Computed values

At the DFT (PBEsol) level, the (100) surface of GeSi₅ (space group I4̄m2, #119) (7.7 Å layer with hydrogen surface passivation) shows a slab thickness between the outermost non-H nuclei of 5.797 angstrom and a d_min (non-H atoms only) of 2.344 angstrom. According to PBE+D3(BJ), a neutral H interstitial in SnSiGeO6 (space group P1) (27-atom cell, from the pure elements) (remark: doubtful: it includes the strain energy of another functional's geometry) has an E_form of 0.04 eV. At the r2SCAN meta-GGA level, Ga substituting for Zn (site 4 of 5) in 15R-ZnS (space group R3m) (1 in 20) (remark: doubtful: the moment doesn't fit the electron count, so bands are partly filled on this k-mesh) shows a calculated largest E_g near the Fermi energy of 1.966 eV and a calculated gap between the highest occupied and lowest unoccupied levels of 0.000 eV. Experiment gives undoped ZnS (sphalerite, F-43m) a band gap of 3.6 eV. According to PET-OMat-S (machine-learned potential), Zn incorporated on the Cu sublattice (ZnCu) in chalcopyrite CuAlS₂ (space group I4̄2d, #122) (1 out of 8) has a ΔE_sub of 0.29 eV.